Relaxed structures from a DFT study of C on Si's site at the Si core of the basal 30° Shockley partial in SiC (P63mc)

They can include metastable forms and reference structures, such as a clean host or a free molecule. Learned potentials proposed many of the starting structures, and made any amorphous part.

The defect in the dipole's cell (C449Si447), relaxed in r2SCAN:
896
Lattice="19.1785 -20.1684 -0.681 18.2296 20.1684 0.7312 0 0 12.3107" pbc="T T T"
C 20.724 -0.309 0.02
Si 11.869 0.264 0.047
Si 20.826 -2.197 0.135
C 15.401 -0.33 0.087
C 17.264 -17.957 0.192
Si 20.83 -17.332 0.196
C 20.901 -5.349 0.244
Si 19.109 -4.727 0.23
C 19.059 -2.831 0.16
C 24.451 -2.785 0.178
Si 15.495 -2.219 0.194
Si 26.235 -2.115 0.195
C 15.549 -15.435 0.286
C 20.884 -15.441 0.25
Si 19.11 -14.809 0.261
C 19.139 -12.913 0.292
C 24.5 -12.925 0.315
Si 15.583 -12.29 0.326
Si 20.924 -12.288 0.292
C 15.591 -10.405 0.326
C 20.932 -10.396 0.303
Si 17.368 -9.772 0.303
Si 22.714 -9.759 0.325
C 17.362 -7.879 0.285
C 22.708 -7.856 0.319
Si 15.582 -7.262 0.299
Si 20.92 -7.241 0.285
C 15.564 -5.376 0.272
Si 13.783 -4.757 0.312
Si 24.482 -4.685 0.275
C 13.745 -2.863 0.276
Si 10.25 -2.32 0.338
C 13.804 -12.908 0.365
C 10.255 -10.397 0.428
C 26.287 -10.401 0.385
Si 12.035 -9.779 0.377
C 12.032 -7.896 0.357
Si 10.252 -7.289 0.418
Si 26.286 -7.207 0.39
C 10.249 -5.416 0.422
C 26.284 -5.295 0.356
Si 28.07 -9.765 0.451
C 28.067 -7.852 0.476
Si 8.478 -4.787 0.497
C 8.486 -2.908 0.537
C 31.665 -5.343 0.599
Si 29.885 -4.684 0.555
C 29.915 -2.779 0.632
Si 8.666 0.247 0.593
C 3.216 -2.845 0.667
Si 4.995 -2.222 0.651
Si 31.729 -2.182 0.706
C 5.069 -0.327 0.75
Si 3.32 0.312 0.778
Si 35.412 0.322 0.838
C 31.809 -0.29 0.88
C 3.421 2.203 0.874
Si 7.048 2.788 0.939
Si 30.026 0.362 0.967
C 8.846 2.115 0.99
C 30.194 2.237 1.041
Si 33.733 2.845 0.962
C 7.088 4.686 0.997
Si 5.301 5.339 0.965
Si 7.111 7.863 1.041
Si 10.698 5.297 1.123
Si 32.014 5.371 1.07
C 10.689 7.213 1.125
Si 28.447 2.852 1.189
C 28.467 4.752 1.192
Si 26.709 5.397 1.246
C 26.708 7.281 1.233
Si 12.472 7.854 1.207
Si 28.483 7.898 1.175
C 12.463 9.755 1.216
Si 24.926 10.395 1.228
C 24.928 12.277 1.224
Si 12.468 12.928 1.249
C 25.01 2.267 1.309
C 12.497 4.684 1.259
C 23.186 4.75 1.321
Si 16.078 5.35 1.328
Si 21.407 5.371 1.343
C 16.052 7.246 1.284
C 21.385 7.263 1.31
Si 17.828 7.876 1.305
Si 23.156 7.891 1.285
C 17.817 9.765 1.293
C 23.15 9.772 1.267
Si 14.247 10.392 1.262
Si 19.596 10.399 1.293
C 14.25 12.294 1.282
C 19.602 12.292 1.3
Si 17.825 12.915 1.309
Si 23.157 12.907 1.271
C 17.85 14.805 1.34
C 23.172 14.79 1.302
Si 16.078 15.439 1.339
Si 21.408 15.431 1.338
Si 25.194 0.389 1.435
C 14.342 2.189 1.423
C 19.709 2.216 1.427
Si 12.525 2.785 1.355
Si 17.921 2.837 1.427
Si 23.234 2.864 1.368
C 17.867 4.726 1.359
C 16.127 17.334 1.4
Si 17.917 17.964 1.417
C 23.422 -0.279 1.529
Si 19.815 0.322 1.536
C 17.995 19.86 1.495
C 18.066 -0.321 1.576
Si 14.455 0.298 1.6
C 19.926 -17.959 1.721
Si 18.161 -17.329 1.74
C 16.398 -2.846 1.733
C 21.748 -2.811 1.693
Si 18.156 -2.209 1.686
Si 23.526 -2.163 1.684
C 12.665 -0.352 1.695
C 18.212 -15.439 1.794
Si 16.443 -14.806 1.825
Si 21.79 -14.814 1.798
C 21.817 -12.914 1.829
Si 18.25 -12.289 1.835
C 18.259 -10.401 1.84
Si 20.038 -9.766 1.839
C 14.694 -7.882 1.848
C 20.032 -7.869 1.825
Si 18.249 -7.251 1.817
C 18.228 -5.363 1.781
C 23.59 -5.321 1.819
Si 16.444 -4.739 1.793
Si 21.791 -4.709 1.774
C 27.186 -2.724 1.814
Si 12.83 -2.235 1.808
C 16.469 -12.914 1.856
Si 12.921 -12.28 1.913
Si 23.605 -12.291 1.851
C 12.926 -10.402 1.907
C 23.61 -10.393 1.869
Si 14.701 -9.774 1.868
Si 25.394 -9.756 1.914
C 25.389 -7.843 1.92
Si 12.913 -7.269 1.884
Si 23.601 -7.221 1.861
C 12.895 -5.381 1.868
Si 11.114 -4.76 1.944
Si 27.187 -4.649 1.904
Si 9.364 -9.78 1.976
C 9.361 -7.903 1.963
Si 7.588 -7.279 2.023
Si 28.964 -7.22 2.034
C 7.597 -5.403 2.046
C 11.068 -2.833 1.952
C 28.969 -5.316 2.052
Si 5.837 -4.751 2.106
Si 7.663 -2.26 2.118
Si 32.58 -4.719 2.159
C 5.874 -2.857 2.164
C 32.631 -2.825 2.226
Si 2.343 -2.209 2.217
Si 28.973 -2.096 2.166
C 7.824 -0.368 2.197
Si 34.427 -2.2 2.265
C 2.413 -0.313 2.295
Si 0.659 0.319 2.317
Si 6.022 0.287 2.278
C 34.515 -0.305 2.363
Si 32.757 0.333 2.396
C 6.123 2.175 2.446
Si 4.341 2.82 2.431
C 28.969 -0.17 2.53
C 32.844 2.222 2.497
C 4.392 4.714 2.489
Si 9.78 2.727 2.621
Si 31.093 2.863 2.566
C 9.79 4.646 2.627
C 31.124 4.75 2.614
Si 8 5.31 2.56
C 8.007 7.223 2.586
Si 29.366 5.407 2.687
C 29.374 7.286 2.7
Si 9.792 7.851 2.654
C 9.786 9.757 2.68
Si 11.568 10.395 2.746
C 27.581 2.165 2.768
Si 25.853 2.881 2.837
C 25.837 4.763 2.803
Si 13.395 5.329 2.8
Si 24.06 5.383 2.845
C 13.375 7.231 2.761
C 24.047 7.271 2.821
Si 15.154 7.867 2.811
Si 20.494 7.884 2.846
Si 25.818 7.896 2.776
C 15.143 9.76 2.807
C 20.485 9.77 2.83
C 25.815 9.771 2.758
Si 16.924 10.395 2.829
Si 22.262 10.4 2.81
C 11.567 12.303 2.772
C 16.93 12.292 2.843
C 22.266 12.289 2.812
Si 15.151 12.917 2.831
Si 20.494 12.914 2.84
C 11.607 2.135 2.897
C 22.363 2.232 2.927
C 15.191 4.713 2.868
C 20.529 4.736 2.893
Si 18.747 5.361 2.89
C 18.721 7.255 2.85
C 15.176 14.808 2.862
C 20.514 14.801 2.871
Si 18.746 15.436 2.888
C 18.79 17.33 2.946
C 26.164 -0.16 2.999
Si 22.473 0.34 3.034
C 17.04 2.206 2.975
Si 15.241 2.824 2.95
Si 20.581 2.847 2.95
C 15.407 -0.335 3.132
C 20.72 -0.308 3.088
Si 17.154 0.31 3.088
C 19.059 -2.831 3.238
Si 20.827 -2.195 3.211
C 27.578 0.589 3.163
C 17.264 -17.957 3.271
Si 20.832 -17.333 3.272
C 20.885 -15.442 3.327
Si 19.111 -14.809 3.338
C 15.564 -5.377 3.347
C 20.901 -5.348 3.319
Si 19.109 -4.726 3.307
C 13.745 -2.868 3.333
C 24.468 -2.755 3.26
Si 15.495 -2.223 3.259
Si 26.259 -2.078 3.281
Si 11.793 0.254 3.296
C 15.549 -15.435 3.364
C 13.804 -12.906 3.443
C 19.14 -12.913 3.369
C 24.498 -12.922 3.392
Si 15.583 -12.289 3.402
Si 20.924 -12.288 3.37
C 15.591 -10.405 3.401
C 20.932 -10.396 3.38
Si 17.368 -9.772 3.38
Si 22.714 -9.759 3.402
C 12.033 -7.896 3.434
C 17.362 -7.879 3.361
C 22.708 -7.856 3.395
Si 15.583 -7.262 3.377
Si 20.92 -7.24 3.361
C 26.286 -5.294 3.435
Si 13.784 -4.759 3.385
Si 24.491 -4.671 3.354
C 10.256 -10.397 3.506
C 26.287 -10.401 3.462
Si 12.035 -9.779 3.453
Si 28.07 -9.765 3.529
Si 10.252 -7.29 3.486
Si 26.286 -7.206 3.469
C 10.247 -5.418 3.493
C 28.067 -7.852 3.555
Si 8.475 -4.792 3.585
Si 29.891 -4.687 3.615
C 8.473 -2.918 3.647
Si 10.229 -2.318 3.599
C 31.669 -5.345 3.673
C 3.217 -2.844 3.738
C 29.931 -2.785 3.672
Si 4.997 -2.222 3.721
Si 31.743 -2.185 3.764
C 5.079 -0.327 3.793
Si 3.325 0.312 3.835
Si 8.592 0.262 3.843
C 31.852 -0.292 3.907
Si 35.41 0.321 3.917
C 3.424 2.202 3.949
Si 30.108 0.36 3.973
Si 7.034 2.803 4.024
Si 33.735 2.845 4.04
Si 5.298 5.344 4.044
C 8.811 2.138 4.087
C 30.207 2.249 4.107
C 7.08 4.696 4.076
Si 32.015 5.373 4.148
Si 7.11 7.862 4.119
C 10.218 -0.507 4.161
Si 28.483 2.953 4.209
C 28.485 4.809 4.234
Si 10.699 5.298 4.198
C 10.69 7.213 4.201
Si 28.486 7.897 4.25
C 12.503 4.688 4.33
Si 26.711 5.41 4.317
C 26.707 7.289 4.309
Si 12.472 7.853 4.284
C 12.464 9.755 4.294
C 23.15 9.772 4.343
Si 14.247 10.391 4.34
Si 24.926 10.396 4.305
C 24.928 12.278 4.3
Si 12.47 12.927 4.326
Si 23.158 12.907 4.346
C 24.981 2.259 4.398
Si 12.538 2.796 4.426
Si 23.217 2.869 4.449
C 17.865 4.725 4.436
C 23.181 4.753 4.4
Si 16.076 5.348 4.406
Si 21.404 5.374 4.419
C 16.051 7.245 4.362
C 21.384 7.264 4.387
Si 17.827 7.876 4.382
Si 23.156 7.891 4.361
C 17.817 9.765 4.37
Si 19.596 10.399 4.37
C 14.251 12.293 4.36
C 19.602 12.292 4.378
Si 17.825 12.915 4.387
C 17.85 14.805 4.418
C 23.173 14.791 4.374
Si 16.078 15.439 4.417
Si 21.408 15.431 4.413
Si 25.084 0.372 4.497
C 14.359 2.191 4.495
C 19.706 2.216 4.504
Si 17.917 2.835 4.504
C 16.127 17.335 4.478
Si 17.917 17.964 4.496
C 23.361 -0.292 4.592
Si 19.807 0.321 4.61
C 17.993 19.859 4.576
C 18.049 -0.319 4.653
Si 14.539 0.297 4.663
C 19.929 -17.96 4.799
Si 18.163 -17.33 4.818
C 16.387 -2.842 4.81
C 21.743 -2.817 4.769
Si 18.149 -2.208 4.763
Si 23.515 -2.172 4.763
C 12.849 -0.367 4.752
C 18.213 -15.44 4.872
Si 16.443 -14.806 4.903
Si 21.787 -14.81 4.877
C 16.469 -12.912 4.933
C 21.816 -12.912 4.907
Si 18.25 -12.289 4.913
Si 23.605 -12.292 4.93
C 18.259 -10.401 4.918
C 23.61 -10.394 4.947
Si 14.706 -9.779 4.945
Si 20.038 -9.766 4.916
C 14.705 -7.895 4.925
C 20.031 -7.869 4.902
Si 18.247 -7.251 4.894
Si 23.601 -7.221 4.936
C 12.928 -5.421 4.945
C 18.225 -5.362 4.857
C 23.59 -5.32 4.891
Si 16.439 -4.738 4.871
Si 21.789 -4.712 4.851
C 27.221 -2.721 4.891
Si 12.875 -2.262 4.882
Si 12.921 -12.28 4.992
C 12.926 -10.401 4.985
Si 25.393 -9.757 4.991
C 9.364 -7.894 5.041
C 25.389 -7.844 4.997
Si 12.93 -7.289 4.962
Si 11.154 -4.84 5.019
Si 27.196 -4.65 4.978
C 11.168 -3.01 5.021
Si 9.365 -9.775 5.053
Si 7.587 -7.28 5.102
Si 28.967 -7.219 5.11
C 7.589 -5.407 5.126
C 28.978 -5.313 5.126
Si 5.827 -4.757 5.184
Si 32.577 -4.719 5.236
C 5.841 -2.87 5.244
Si 7.601 -2.252 5.2
Si 29.053 -2.153 5.216
C 32.624 -2.822 5.302
Si 2.351 -2.209 5.294
Si 34.423 -2.2 5.343
C 7.613 -0.358 5.297
Si 27.636 0.547 5.287
C 2.433 -0.313 5.37
C 34.505 -0.305 5.441
Si 0.669 0.318 5.394
Si 5.926 0.303 5.37
C 29.244 -0.284 5.503
Si 32.743 0.331 5.474
C 6.098 2.189 5.526
Si 4.33 2.832 5.511
C 32.841 2.219 5.574
Si 31.091 2.863 5.644
C 4.386 4.721 5.567
Si 8.002 5.311 5.637
C 27.614 2.339 5.749
Si 9.799 2.74 5.688
C 9.796 4.653 5.703
C 31.123 4.749 5.693
C 8.007 7.223 5.663
Si 9.792 7.85 5.731
Si 29.366 5.406 5.769
C 13.373 7.229 5.84
C 29.373 7.285 5.779
C 9.787 9.757 5.757
C 25.816 9.775 5.836
Si 11.569 10.394 5.823
C 11.569 12.302 5.85
C 10.244 -0.516 5.901
Si 25.851 2.915 5.894
C 15.19 4.713 5.949
C 25.828 4.787 5.874
Si 13.393 5.326 5.881
Si 24.055 5.395 5.922
C 18.721 7.255 5.928
C 24.043 7.279 5.899
Si 15.153 7.866 5.889
Si 20.494 7.884 5.923
Si 25.818 7.9 5.854
C 15.142 9.759 5.884
C 20.485 9.77 5.907
Si 16.924 10.394 5.907
Si 22.262 10.401 5.887
C 16.93 12.292 5.92
C 22.268 12.29 5.889
Si 15.15 12.917 5.908
Si 20.494 12.915 5.917
C 15.174 14.809 5.939
C 20.516 14.802 5.948
C 26.081 -0.236 6.023
C 11.638 2.154 5.957
C 22.355 2.231 6.006
Si 15.237 2.822 6.031
Si 20.577 2.848 6.029
C 20.528 4.736 5.97
Si 18.746 5.361 5.967
Si 18.748 15.437 5.966
C 18.794 17.331 6.024
Si 22.457 0.339 6.116
C 17.038 2.206 6.057
C 15.4 -0.33 6.242
C 20.71 -0.31 6.163
Si 11.869 0.264 6.203
Si 17.151 0.311 6.186
C 17.264 -17.957 6.347
C 19.057 -2.833 6.313
C 24.459 -2.779 6.336
Si 15.495 -2.22 6.349
Si 20.822 -2.197 6.286
Si 26.248 -2.11 6.346
Si 20.83 -17.333 6.352
C 15.549 -15.435 6.441
C 20.884 -15.442 6.406
Si 19.11 -14.809 6.417
C 19.139 -12.913 6.447
Si 20.924 -12.288 6.448
C 17.362 -7.879 6.44
Si 20.92 -7.241 6.438
C 15.564 -5.376 6.427
C 20.9 -5.35 6.396
Si 19.108 -4.727 6.384
Si 24.485 -4.683 6.431
C 13.744 -2.864 6.432
C 13.804 -12.906 6.521
C 24.5 -12.925 6.47
Si 15.583 -12.29 6.481
C 15.591 -10.405 6.481
C 20.932 -10.396 6.458
C 26.288 -10.401 6.539
Si 12.035 -9.778 6.532
Si 17.368 -9.772 6.458
Si 22.714 -9.759 6.478
C 12.033 -7.895 6.513
C 22.708 -7.857 6.47
Si 15.582 -7.262 6.455
Si 26.287 -7.208 6.545
C 26.286 -5.296 6.509
Si 13.783 -4.757 6.468
Si 10.25 -2.32 6.494
C 10.256 -10.395 6.583
Si 28.071 -9.765 6.606
C 28.068 -7.852 6.631
Si 10.252 -7.289 6.574
C 10.249 -5.416 6.578
Si 8.478 -4.787 6.652
Si 29.893 -4.695 6.701
C 8.486 -2.908 6.692
Si 8.666 0.247 6.748
C 31.671 -5.348 6.752
C 3.216 -2.845 6.822
C 29.934 -2.797 6.768
Si 4.995 -2.222 6.807
Si 31.743 -2.185 6.85
C 5.069 -0.327 6.905
Si 3.319 0.312 6.934
C 31.84 -0.292 7.004
Si 35.412 0.321 6.991
C 3.421 2.203 7.03
Si 30.078 0.355 7.069
C 8.846 2.115 7.146
Si 7.048 2.788 7.095
Si 33.734 2.845 7.117
Si 5.301 5.339 7.121
C 30.198 2.238 7.181
C 7.088 4.686 7.152
Si 32.014 5.372 7.226
Si 7.111 7.863 7.196
Si 28.465 2.908 7.287
C 28.479 4.787 7.315
Si 10.698 5.297 7.279
C 10.689 7.213 7.28
Si 28.485 7.9 7.327
C 12.498 4.684 7.415
Si 26.71 5.41 7.394
C 16.052 7.246 7.439
C 26.708 7.29 7.387
Si 12.472 7.854 7.362
Si 23.153 7.895 7.439
C 12.464 9.755 7.371
C 17.817 9.765 7.448
C 23.149 9.775 7.421
Si 14.248 10.391 7.417
Si 19.596 10.399 7.448
Si 24.926 10.397 7.383
C 14.252 12.292 7.438
C 24.928 12.278 7.379
Si 12.471 12.925 7.403
Si 23.157 12.907 7.426
Si 25.131 0.374 7.549
C 25.002 2.263 7.46
Si 12.525 2.785 7.51
Si 23.226 2.866 7.521
C 17.866 4.726 7.514
C 23.182 4.753 7.475
Si 16.078 5.35 7.484
Si 21.404 5.373 7.497
C 21.383 7.264 7.464
Si 17.828 7.876 7.46
C 19.602 12.292 7.455
Si 17.826 12.915 7.464
C 17.85 14.805 7.495
C 23.172 14.79 7.457
Si 16.078 15.439 7.494
Si 21.407 15.431 7.493
C 14.343 2.189 7.578
C 19.708 2.216 7.583
Si 17.92 2.837 7.583
C 16.127 17.335 7.554
Si 17.917 17.964 7.572
C 17.995 19.859 7.649
C 18.065 -0.322 7.73
C 23.376 -0.285 7.653
Si 19.812 0.321 7.689
C 21.74 -2.817 7.844
Si 18.155 -2.21 7.841
Si 23.513 -2.17 7.834
Si 14.456 0.298 7.756
C 19.925 -17.959 7.877
Si 18.159 -17.33 7.897
C 18.228 -5.364 7.935
Si 16.443 -4.74 7.948
Si 21.788 -4.713 7.927
C 16.398 -2.846 7.888
C 12.666 -0.352 7.85
C 18.21 -15.44 7.951
Si 16.441 -14.808 7.982
Si 21.79 -14.814 7.954
C 16.468 -12.915 8.012
C 21.817 -12.915 7.985
Si 18.249 -12.29 7.991
Si 23.605 -12.291 8.006
C 18.259 -10.401 7.996
C 23.609 -10.393 8.024
Si 14.701 -9.774 8.023
Si 20.038 -9.766 7.994
C 14.694 -7.883 8.003
C 20.032 -7.87 7.979
Si 12.913 -7.269 8.04
Si 18.248 -7.252 7.972
Si 23.599 -7.227 8.013
C 12.895 -5.381 8.023
C 23.586 -5.331 7.968
C 27.2 -2.728 7.968
Si 12.83 -2.235 7.964
Si 12.92 -12.28 8.07
C 12.926 -10.402 8.063
Si 9.364 -9.78 8.132
Si 25.394 -9.757 8.069
C 9.362 -7.903 8.119
C 25.389 -7.844 8.074
Si 11.114 -4.76 8.1
Si 27.19 -4.655 8.056
C 11.068 -2.833 8.107
Si 7.589 -7.279 8.178
Si 28.965 -7.222 8.189
C 7.597 -5.403 8.201
C 28.974 -5.318 8.206
Si 5.837 -4.752 8.261
Si 32.58 -4.721 8.314
C 5.874 -2.857 8.32
Si 7.664 -2.26 8.274
Si 29.021 -2.146 8.299
C 32.631 -2.825 8.381
Si 2.342 -2.209 8.373
Si 34.427 -2.2 8.421
C 7.824 -0.368 8.352
Si 6.022 0.287 8.434
C 2.411 -0.313 8.451
C 34.516 -0.306 8.517
Si 0.656 0.319 8.473
Si 32.759 0.33 8.547
C 29.158 -0.263 8.589
C 6.123 2.175 8.601
Si 4.341 2.82 8.586
C 4.392 4.714 8.644
C 32.84 2.219 8.651
Si 31.088 2.859 8.717
Si 8 5.31 8.716
C 8.007 7.223 8.741
C 27.589 2.369 8.847
Si 9.78 2.727 8.776
C 9.791 4.646 8.782
C 31.121 4.747 8.769
Si 29.365 5.409 8.839
Si 9.792 7.851 8.809
C 9.786 9.758 8.835
C 13.375 7.231 8.916
C 29.373 7.287 8.855
Si 25.816 7.9 8.931
C 25.815 9.774 8.914
Si 11.569 10.394 8.901
C 11.569 12.302 8.928
Si 25.837 2.927 8.972
C 15.192 4.713 9.023
C 20.529 4.735 9.048
C 25.82 4.795 8.953
Si 13.396 5.329 8.956
Si 18.747 5.36 9.045
Si 24.05 5.399 8.999
C 18.721 7.255 9.006
C 24.041 7.282 8.976
Si 15.154 7.866 8.967
Si 20.494 7.884 9.002
C 15.143 9.76 8.962
C 20.485 9.77 8.985
Si 16.925 10.395 8.985
Si 22.262 10.401 8.965
C 16.93 12.291 8.998
C 22.266 12.289 8.967
Si 15.151 12.916 8.986
Si 20.494 12.914 8.995
C 15.176 14.808 9.018
C 20.514 14.801 9.026
Si 18.745 15.436 9.044
C 25.949 -0.286 9.106
C 11.607 2.135 9.052
C 17.041 2.205 9.131
C 22.364 2.23 9.082
Si 15.241 2.823 9.106
Si 20.582 2.847 9.106
C 18.789 17.331 9.102
C 20.716 -0.31 9.243
Si 17.157 0.31 9.245
Si 22.467 0.337 9.188
Si 27.588 0.551 9.207
C 15.409 -0.335 9.288
C 17.26 -17.958 9.427
Si 20.832 -17.333 9.428
C 19.057 -2.832 9.393
C 24.435 -2.799 9.413
Si 15.495 -2.223 9.414
Si 20.823 -2.198 9.365
Si 26.21 -2.136 9.422
C 15.545 -15.438 9.521
C 20.885 -15.442 9.483
Si 19.11 -14.809 9.493
C 19.139 -12.913 9.525
C 24.498 -12.922 9.548
Si 20.924 -12.288 9.525
C 20.932 -10.396 9.536
Si 17.368 -9.773 9.535
C 17.363 -7.879 9.516
C 22.707 -7.858 9.55
Si 15.583 -7.263 9.532
Si 20.92 -7.242 9.516
C 15.565 -5.377 9.502
C 20.9 -5.351 9.474
Si 13.784 -4.759 9.54
Si 19.108 -4.727 9.462
Si 24.475 -4.694 9.508
C 13.746 -2.868 9.489
Si 11.793 0.254 9.451
C 13.801 -12.909 9.599
Si 15.581 -12.291 9.558
C 15.59 -10.406 9.556
C 26.287 -10.401 9.617
Si 12.035 -9.78 9.608
Si 22.714 -9.76 9.557
C 12.033 -7.897 9.59
Si 10.252 -7.29 9.642
Si 26.286 -7.209 9.624
C 10.248 -5.419 9.648
C 26.282 -5.297 9.589
C 10.257 -10.399 9.663
Si 28.071 -9.765 9.684
C 28.067 -7.852 9.71
Si 8.476 -4.793 9.741
C 31.671 -5.348 9.83
Si 29.893 -4.695 9.777
C 8.474 -2.918 9.803
C 29.935 -2.798 9.838
Si 10.229 -2.318 9.754
C 3.217 -2.844 9.893
Si 4.997 -2.222 9.876
Si 31.747 -2.19 9.924
C 5.078 -0.327 9.948
Si 3.324 0.312 9.991
Si 8.593 0.262 9.998
C 31.87 -0.297 10.072
Si 30.134 0.343 10.146
Si 35.404 0.321 10.076
C 3.424 2.202 10.104
C 8.811 2.138 10.242
Si 7.034 2.803 10.179
Si 33.729 2.841 10.198
C 7.081 4.696 10.232
Si 5.298 5.344 10.199
C 10.218 -0.507 10.316
C 30.196 2.239 10.259
Si 32.009 5.369 10.305
Si 7.11 7.862 10.274
Si 28.474 2.963 10.374
C 28.484 4.818 10.398
Si 10.699 5.298 10.353
C 10.69 7.213 10.356
Si 12.472 7.853 10.439
Si 28.485 7.893 10.409
C 12.464 9.755 10.45
C 25.001 2.251 10.543
C 12.503 4.688 10.486
Si 26.707 5.416 10.473
C 16.052 7.245 10.518
C 21.384 7.264 10.542
C 26.706 7.292 10.464
Si 17.828 7.876 10.538
Si 23.154 7.895 10.517
C 17.817 9.765 10.526
C 23.149 9.775 10.499
Si 14.248 10.391 10.495
Si 19.596 10.399 10.526
Si 24.926 10.396 10.461
C 14.252 12.292 10.515
C 19.602 12.292 10.534
C 24.928 12.279 10.456
Si 12.471 12.926 10.481
Si 17.825 12.916 10.542
Si 23.158 12.907 10.502
C 23.172 14.791 10.53
Si 12.538 2.795 10.582
Si 23.227 2.864 10.602
C 17.866 4.724 10.592
C 23.183 4.752 10.554
Si 16.077 5.348 10.562
Si 21.405 5.372 10.575
C 17.849 14.806 10.574
Si 16.076 15.44 10.573
Si 21.408 15.431 10.568
C 16.124 17.336 10.636
Si 25.079 0.352 10.66
C 14.359 2.191 10.65
C 19.71 2.215 10.662
Si 17.92 2.834 10.661
Si 17.915 17.964 10.653
C 17.989 19.86 10.734
C 18.054 -0.319 10.811
C 23.351 -0.298 10.755
Si 14.54 0.297 10.818
Si 19.814 0.32 10.77
C 21.736 -2.821 10.925
Si 18.151 -2.208 10.92
Si 23.506 -2.181 10.918
C 12.849 -0.367 10.907
C 19.929 -17.96 10.954
Si 18.162 -17.33 10.973
C 18.212 -15.44 11.027
Si 21.787 -14.81 11.032
Si 18.247 -7.252 11.05
C 18.226 -5.362 11.014
Si 16.439 -4.738 11.027
Si 21.786 -4.716 11.007
C 16.389 -2.842 10.967
C 27.205 -2.721 11.043
Si 12.875 -2.262 11.037
Si 16.442 -14.807 11.058
C 16.468 -12.913 11.088
C 21.816 -12.912 11.063
Si 12.917 -12.285 11.15
Si 18.25 -12.29 11.068
Si 23.605 -12.292 11.085
C 12.925 -10.404 11.141
C 18.259 -10.401 11.074
C 23.609 -10.393 11.103
Si 14.704 -9.781 11.101
Si 20.038 -9.766 11.072
Si 25.394 -9.757 11.147
C 14.705 -7.897 11.081
C 20.031 -7.869 11.058
Si 12.929 -7.289 11.117
Si 23.599 -7.227 11.093
C 12.928 -5.421 11.101
C 23.584 -5.332 11.05
Si 27.191 -4.651 11.134
Si 9.365 -9.776 11.209
C 9.364 -7.895 11.196
C 25.389 -7.845 11.153
Si 11.154 -4.84 11.174
C 11.168 -3.01 11.177
Si 7.587 -7.281 11.257
Si 28.965 -7.219 11.268
C 7.589 -5.407 11.282
C 28.975 -5.311 11.286
Si 5.827 -4.757 11.34
Si 32.575 -4.718 11.395
C 5.841 -2.87 11.399
Si 7.601 -2.252 11.355
Si 2.35 -2.209 11.45
Si 29.045 -2.154 11.379
C 32.62 -2.821 11.466
Si 34.42 -2.2 11.503
C 7.613 -0.358 11.452
C 2.432 -0.313 11.526
Si 0.668 0.318 11.549
Si 5.926 0.303 11.525
C 34.497 -0.305 11.607
Si 32.732 0.328 11.648
Si 27.628 0.544 11.564
C 29.261 -0.291 11.692
C 6.098 2.189 11.681
C 32.833 2.216 11.734
Si 4.33 2.832 11.666
C 4.386 4.722 11.722
Si 9.799 2.74 11.844
Si 31.08 2.854 11.805
Si 8.002 5.311 11.793
C 8.007 7.223 11.819
C 27.615 2.356 11.938
C 9.796 4.653 11.859
C 31.118 4.742 11.852
Si 29.358 5.389 11.94
C 29.369 7.274 11.944
Si 9.792 7.85 11.887
C 9.787 9.757 11.913
C 25.827 4.788 12.029
Si 13.394 5.326 12.037
C 13.374 7.229 11.995
Si 15.153 7.866 12.044
Si 25.818 7.898 12.011
C 15.142 9.759 12.04
C 25.816 9.774 11.993
Si 11.568 10.395 11.979
Si 22.262 10.401 12.043
C 11.568 12.303 12.005
C 22.267 12.29 12.045
C 10.244 -0.516 12.056
C 11.638 2.154 12.112
Si 25.853 2.917 12.054
C 15.19 4.712 12.104
C 20.531 4.735 12.126
Si 18.748 5.36 12.123
Si 24.055 5.394 12.077
C 18.722 7.255 12.083
C 24.043 7.279 12.053
Si 20.494 7.883 12.08
C 20.486 9.77 12.063
Si 16.924 10.395 12.062
C 16.929 12.292 12.076
Si 15.15 12.917 12.064
Si 20.494 12.915 12.073
C 15.173 14.81 12.096
C 20.516 14.802 12.104
Si 18.747 15.437 12.121
C 26.06 -0.249 12.209
C 17.039 2.206 12.212
C 22.366 2.229 12.162
Si 15.238 2.822 12.186
Si 20.584 2.846 12.185
C 18.794 17.331 12.179
Si 17.153 0.311 12.342
Si 22.478 0.337 12.286
